DFT results

compound  system  functional  remark  result
hcp-Ru STGB (10-11)[1-210] with Ti solute  1 solute atom per 0.66 nm²  RPBE  the same calculation in r2SCAN missed its lab check  segregation energy from a substitutional site in bulk Ru (negative if bound) (most stable site) -0.25 eV
gaseous WO(OMe)  name: methoxooxotungsten  PBE0-D3(BJ)//ωB97X-D3(BJ)  not checked against measurements; a ground state's spin is unsure  adiabatic ionization energy 7.74 eV; adiabatic electron affinity 1.21 eV; anion vertical detachment energy 1.31 eV
single Cl2 molecule on freestanding graphene with a pore formed by removing one six-carbon ring and substituting O for the 6 edge atoms  physisorbed  r2SCAN+rVV10  -  largest displacement of an atom of the sheet 0.03 Å; net spin moment 0.00 μB
one Re atom on unsupported monolayer 1H-MoS2 with a 21.8° tilt boundary of pentagon-heptagon pairs, Mo-Mo bonded  -  RPBE on r2SCAN+rVV10 geometries  the same calculation in r2SCAN+rVV10 missed its lab check; the saddle is unconfirmed; a second code binds it more weakly  energy relative to the free atom (at the transition state for passing through) -4.32 eV
β-Si3N4  Sb at the N position, charge +2, on the N site with 3 Si at 1.73 Å, atom: Sb with 5 N at 2.33 to 3.00 Å and 3 Si at 2.36 Å, part of the defect  HSE06 ΔSCF on r2SCAN geometries  such values missed their lab check, which had only other elements  core-level Sb 3d binding-energy shift (relative to Sb on Si's site at charge +1) -1.90 eV
a-InGaZnO4 (low density, 5.24 g/cc)  Ga atom (neighbours O at 1.80, 1.82, 1.91 and 1.92 Å; nearest metal In at 3.10 Å; 4.67 Å from the defect) at an O vacancy (charge +1; the missing O was bonded to 1 In, 1 Ga and 2 Zn; nearest metals In at 1.9 Å, Zn at 2.3 Å, Zn at 2.4 Å, Ga at 2.7 Å and Zn at 3.6 Å)  LAK on r2SCAN geometries  not checked against measurements; a learned potential made the glass; the isotropic part lacks core polarization; this form is never the stable one in HSE06  isotropic ⁶⁹Ga hyperfine coupling 84.0 MHz; principal ⁶⁹Ga hyperfine value (smallest in size) 80.6 MHz; principal ⁶⁹Ga hyperfine value (middle in size) 81.1 MHz; principal ⁶⁹Ga hyperfine value (largest in size) 90.5 MHz
S-doped Σ11(332)[1-10] symmetric tilt grain boundary in bcc Mo  interstitial solute, areal density 1.07 nm⁻²  LAK + Landauer transport  the same calculation in r2SCAN missed its lab check on pure metals' clean boundaries; may not be converged  specific resistance added to the clean boundary's 0.005 fΩ m²; specific resistance 0.962 fΩ m²; mean electron reflection probability 52.7 %; Landauer conductance per area 0.5478 ×10¹⁵ S/m²
gaseous WF2(OH)⁻  triplet, anion of: difluoro(hydroxo)tungsten  ωB97M-V//ωB97X-D3(BJ)  the singlet is spin-contaminated, so the true gap is probably about twice this  electronic energy of the singlet relative to the triplet 0.36 eV